First-principles data

PBEsol predicts that CdZn2Se3 [P3m1] (at 3 GPa) has a lowest optical phonon frequency at Γ (imaginary shown as negative) of 31.65 cm-1.